Within DD-PBE0 on HSE06 geometries, the (N_O–Vac_Al) defect complex in theta-Al2O3 (charge 0, spin 1, on the Al site with 4 O at a mean 1.77 Å and the O site with 3 Al at a mean 1.83 Å, about Cs symmetry, nucleus: Al with 6 O at 1.89 to 1.98 Å, part of the defect, 3.75 Å from the atom with the most spin) is found to have a ²⁷Al nuclear quadrupole coupling constant (NQCC) of 7.02 MHz and a Voronoi atomic spin population ρ of 0.000 electrons.
Within r²SCAN on HSE06 geometries, the (N_i–N_i) defect complex in AlN (charge +1, spin 1/2, about C1 symmetry, nucleus: Al with 4 N at 1.87 to 1.88 Å, 2.66 Å from the atom with the most spin) is found to have a ²⁷Al nuclear quadrupole coupling constant (NQCC) of 4.88 MHz and a Voronoi atomic spin population ρ of 0.007 electrons.